Simulation summary

formula & system & theory & remark & result \\
\hline
gas-phase ion-pair formation e⁻ + SnMe3(NEt2) → SnMe3⁻ + NEt2⁺ (rearranged) + e⁻ & - & B2GP-PLYP-D3(BJ)//ωB97X-D3(BJ) & not checked against measurements & thermodynamic threshold (T = 0 K) 6.25 eV \\
low-density amorphous InGaZnO$_4$ (5.24 g/cm³) & O atom (neighbours Zn at 1.90 Å (which has 4 O), In at 2.08 Å (4 O), In at 2.18 Å (5 O); 2.62 Å from the defect) at interstitial H (charge -1; as H on metal; nearest metals In at 1.9 Å, In at 2.1 Å, Ga at 3.1 Å, Ga at 3.1 Å and Zn at 3.4 Å) & r²SCAN & such values missed their lab check; a learned potential made the glass; usually not the lowest form at this charge; the sign means little, as η is near 1 & ¹⁷O quadrupole coupling constant (C_Q) -4.18 MHz; asymmetry parameter η of the electric field gradient tensor 0.94 \\